DFT results

formula  space group  method  remark  energy of mixing from Pb3Sn2S5 and Pb3Sn2Se5 in the C2/m structure [meV/atom]
Pb3Sn2Se2S3  C2/m, #12  HSE06 hybrid DFT  doubtful: it includes the strain energy of another functional's geometry  6.042